Simulation summary

[PET-OMat-S (machine-learned potential)] HfTa2NbN4 (P-6m2), +3.6% biaxial strain in the (0001) plane, other dimensions held: strain energy per atom = 61.85 meV per atom, average of the two in-plane principal stresses (tension taken as positive) = 23.03 GPa